Calculated properties

| Compound | Space group | Case | Theory | Result |
|---|---|---|---|---|
| Mg$_{3}$CdZn$_{4}$O$_{8}$ | No. 6 | (001) biaxial strain, ε = +1.2% | r²SCAN | calculated smallest direct gap 1.877 eV |
| InGa3AlN5 | Cm | +1% uniaxial strain along [100] | GGA-PBE | electron band mass 0.14 m₀ |